Simulation summary

hexagonal Ru$_{5}$Ti$_{3}$ [P$\bar{6}$m2, hexagonal], in the unit cell of Mo$_{3}$Ru$_{5}$; MS2; D(E) averaged from about 0.2 eV below to about 0.2 eV above E$_{F}$ 1.079 states/eV per atom
tetragonal CoZr$_{2}$ [I4/mcm, tetragonal]; MACE-MPA-0 (machine-learned potential) (remark: without LO-TO splitting); highest Γ-point phonon frequency 178 1/cm
orthorhombic CaN$_{6}$ [Fddd, orthorhombic]; r²SCAN+D3(BJ); V/N 13 Å3/atom
orthorhombic Ru2CuPtO8 [#71]; DFT (PBEsol); D(E) averaged from about 0.4 eV below to about 0.4 eV above E$_{F}$ 0.638 states/eV per atom